formula & symmetry & case & functional & remark & result \\
\hline
reaction HI* → H* + I* on Al/Cu-terminated η2-CuAl(001) (axes b < c < a) & - & - & r²SCAN+rVV10//rev-vdW-DF2 & the same calculation in rev-vdW-DF2 missed its lab check; the saddle is mainly another motion than the bond's breaking & activation barrier from the adsorbed reactant 0.06 eV; energy of the transition state relative to the gas-phase reactant -0.32 eV \\
gaseous NiF(dmamp) & - & name: (1-dimethylamino-2-methyl-2-propoxo)fluoronickel & binary-encounter-Bethe (BEB) theory on G0W0 levels//ωB97X-D3(BJ) & not checked against measurements & electron-impact ionization rate coefficient (Maxwellian electrons, kT = 2 eV) 3.9e-16 m³/s; electron-impact ionization rate coefficient (Maxwellian electrons, kT = 3 eV) 3.5e-15 m³/s; electron-impact ionization rate coefficient (Maxwellian electrons, kT = 5 eV) 2.5e-14 m³/s; electron-impact ionization rate coefficient (Maxwellian electrons, kT = 10 eV) 1.5e-13 m³/s \\
gas-phase formation of BBr2PH2 and HBr from BBr3 and PH3 by protonolysis & - & - & PBE0-D3(BJ)//ωB97X-D3(BJ) & the same calculation in ωB97M-V missed its lab check on activation energies & activation enthalpy at 298 K (from separated reactants, singlet path) 81.5 kJ/mol \\
Cu_Ga near the a-HfO2/a-InGaZnO4 interface & - & 3.1 Å into the amorphous InGaZnO4 from interface 1 & r2SCAN & one site in one model & transition level above valence band of amorphous InGaZnO4 (0/-1) 1.09 eV \\
V_O near the SiO2/Si(001) interface, model 3 & - & 0.4 Å into the amorphous SiO2 from interface 1 & r2SCAN & one site in one model; one charge is only metastable; the same calculation in HSE06 missed its lab check & transition level above valence band of Si (+2/0) -1.34 eV; transition level above valence band of Si (+1/0) -2.68 eV \\
gaseous Lu(OH)2 & - & name: dihydroxolutetium & binary-encounter-Bethe (BEB) theory on G0W0 levels//ωB97X-D3(BJ) & not checked against measurements & total electron-impact ionization cross section at 50 eV 8.02 Å²; total electron-impact ionization cross section at 70 eV 8.62 Å²; total electron-impact ionization cross section at 100 eV 8.71 Å²; total electron-impact ionization cross section at 200 eV 7.68 Å²; total electron-impact ionization cross section at 500 eV 5.29 Å²; total electron-impact ionization cross section at 1000 eV 3.59 Å² \\
the reaction cyclo[CCHCHCH(O)CHCH]* + O* → cyclo[CCCHCH(O)CHCH]* + OH* on Ir(100) & - & - & harmonic transition-state theory on RPBE//rev-vdW-DF2 & the barrier may be too low, as DFT didn't follow the whole path & log10 of the forward rate constant in s⁻¹ (200 °C, per site at unit coverages) -0.7; log10 of the forward rate constant in s⁻¹ (300 °C, per site at unit coverages) 1.7; log10 of the forward rate constant in s⁻¹ (400 °C, per site at unit coverages) 3.3; log10 of the backward rate constant in s⁻¹ (300 °C, per site at unit coverages) 0.1 \\
Ge (germanium) & Fd-3m & ordered alloy with phosphorus at a site fraction x = 1/16 on the germanium sublattice, neutral Ge15P cell of symmetry R3m, in tension along [111], other stresses relaxed & r2SCAN & - & volume change (at 1% tensile strain) 0.4 %; volume change (at 2.5% tensile strain) 1.2 %; volume change (at 5% tensile strain) 2.8 %; volume change (at 7.5% tensile strain) 4.7 %; volume change (at 10% tensile strain) 6.6 %; volume change (at 12.5% tensile strain) 8.5 % \\
amorphous In-Ga oxide (In:Ga = 3:1) & - & 12 non-hydroxyl O atoms (those within 4 Å of the defect) at interstitial H (charge -1; as a hydroxyl; nearest metals Ga at 2.7 Å, Ga at 2.7 Å, In at 2.8 Å, In at 2.8 Å and Ga at 3.2 Å) & r2SCAN & not checked against measurements; a learned potential made the glass; metals trap two of the electrons, and in HSE06 such forms are almost never as stable as charge +1; includes a lasting rearrangement of the glass; without the cell's charged background, about 0.2 eV higher per unit of positive charge & mean initial-state O 1s binding-energy shift (relative to the same atoms without the defect) 0.02 eV \\
ordered In0.25Al0.75As & P-43m & substitutional Au impurity at the Al site (AuAl), an ordered alloy & r²SCAN with HSE06 band edges & such peaks were too low in GaN & emission peak if radiative (hole capture at charge -2) 1.10 eV \\
bare β-Ga2O3(010) & - & ordered monolayer of the thiol C8H18S (R-SH → RS* + H*, R = octyl, H* on a surface anion), 4.37 molecules per nm², 3 per cell & rev-vdW-DF2 & this kind of calculation missed its lab check; such tilts were far too large & mean tilt of the tails from the surface normal 41.3 degrees \\
interstitial molecular O2 in amorphous gallium zinc oxide (Ga:Zn = 1:2) & - & mean over sites beside voids & DD-PBE0 + transition-state theory with r²SCAN prefactors & a learned potential made the glass; not checked against measurements; it may sooner change its charge at most sites; a lower hop is often missed; one hop doesn't show how mobile it is & log10 of the lowest-barrier hop's rate per second (charge 0, O2 moves to another place, at 100 °C) -9.1; log10 of the lowest-barrier hop's rate per second (charge 0, O2 moves to another place, at 250 °C) -3.1; log10 of the lowest-barrier hop's rate per second (charge 0, O2 moves to another place, at 400 °C) 0.2 \\
the reaction Al(CH3CH(CH2)CH3)2F* → Al(CH3CH(CH2)CH3)2* + F* on Al-terminated D023-ZrAl3(110) & - & - & r²SCAN+rVV10//rev-vdW-DF2 & the same calculation in rev-vdW-DF2 missed its lab check & activation barrier from the adsorbed reactant 0.50 eV; energy of the transition state relative to the gas-phase reactant -1.48 eV \\
H⁺ release from aqueous [Hg(C2H3O2)(H2O)3]⁺ to form dissolved [Hg(C2H3O2)(OH)(H2O)2] & - & ligand, in any protonation state: acetate & ωB97M-V/C-PCM//B3LYP-D4 with no outer waters and a literature proton hydration energy & the same calculation in ωB97M-V/SMD missed its lab check & pKa at 25 °C -5.0 \\
Co(CH2CHCH2)(CO)3* → Co(CO)3* + CH2CHCH2* on Si-terminated CoSi2(111) with 16.1 preadsorbed Si atoms/nm² & - & 1.49 nm² cell & RPBE//rev-vdW-DF2 & - & activation barrier from the adsorbed reactant 1.44 eV; energy of the transition state relative to the gas-phase reactant 1.39 eV \\
reaction TaCp(NH)* → TaCpN* + H* on N-terminated ε-TaN(10-11) & - & - & optB88-vdW//rev-vdW-DF2 & the same calculation in rev-vdW-DF2 missed its lab check; the barrier may be too low, as DFT didn't follow the whole path & activation barrier from the adsorbed reactant 0.71 eV \\